At the PBEsol+DMFT level, CuY$_2$O$_4$ (No. 139) shows a largest lasting magnetic moment of any d shell in the paramagnetic regime of 0.226 μB, a largest instantaneous d-electron local moment of 0.795 μB and a quasiparticle mass enhancement factor m*/m$_b$ of 2.034.
According to r2SCAN, BiSr$_3$O$_6$ (No. 148) (-1% [0001] uniaxial strain) has a total energy per atom referenced to zero strain of 0.596 meV/atom and a uniaxial tensile stress (negative in compression) of -0.905 GPa.
According to LDA, Cd$_3$AuCa (No. 107) has a DOS within ~0.2 eV of E$_F$ of 0.472 states/eV per atom.
According to LDA (VWN), Ni$_2$TiSb (No. 225) (fixed ZrNi$_2$Sb cell) has a calculated bandgap of 0.00 eV.